formula; space group; case; theory; remark; result
rhombohedral BaHfP2; R-3m; -; HSE06 hybrid DFT; -; volume per atom 24.5 Å³ per atom
orthorhombic Cs3RbBr4; Cmmm; uniaxial strain ∥ [001]: +1%; GGA-PBEsol; without LO-TO splitting; maximum zone-center phonon frequency (no LO-TO splitting) 87 cm⁻¹